First-principles data

Within HSE06+D3, C22H18B2 (P2_1/c) (pressurized to 4 GPa) is found to have an a of 3.627 Å, a b-axis length of 9.811 Å, a lattice parameter c of 18.20 Å, a mass density of 1.559 g/cc, a mean NN distance of 1.162 Å and a d_min(H–first shell) of 1.078 Å.

Sc3Ga2Al3P8 (Cmm2) (biaxially strained by +1.6% in the (001) plane, cell otherwise fixed) was studied in PET-MAD-S 1.6 (machine-learned potential), where its energy relative to the unstrained structure equals 5.634 meV atom⁻¹ and its average in-plane normal stress (+ tensile, − compressive) equals 2.428 GPa.

Within PBEsol+DMFT, Mn2NbTe4 (C2/m) is found to have a largest persistent d-electron local moment in the paramagnet of 3.906 μ_B and an instantaneous d-shell moment (maximum over sites) of 4.002 μ_B.

Mn5Co6Ge (Immm) (-2% strain applied along the [001] axis) was studied in PET-OMat-S (machine-learned potential), where its mean atomic volume equals 11 Å³ per atom.